DFT results

## SnTa2O6 (space group C2/c)
r2SCAN, of the electrons alone, at long wavelengths results
n: 2.362
birefringence Δn: 0.190
experiment: refractive index = 2.499 (at 589 nm, greatest principal value)

## PrMoN3 (space group I41)
HSE results
remark: 4f levels left out
calculated E$_g$: 1.62 eV